Computed values

rMS-RPBEl gives C14H14Br2N2OZn (P-1) a computed direct gap E$_g$,dir of 2.257 eV.
HSE06+D3 predicts that Bi2Sb4SeTe8 (P3m1) (+2.25% shear strain between [1-100] and [11-20]) has a computed direct gap E$_g$,dir of 0.448 eV, a ΔE vs. the undeformed cell of 1.112 meV per atom and a shearing stress (τ) of 0.609 GPa.
DD-r²SCANH predicts that Rb$_2$SiSb$_2$ (No. 72) (-0.5% biaxial strain in the (010) plane) has a computed direct gap E$_g$,dir of 1.765 eV.
HISS+SOC gives In$_2$Si$_2$O$_7$ (No. 12) a computed direct gap E$_g$,dir of 5.923 eV.